Y4PdAg2Ga (space group R-3m), (10-11) slab, top layer half a layer of Pd, then Y by r²SCAN => outer atoms move out from slab middle (Pd) -0.47 Å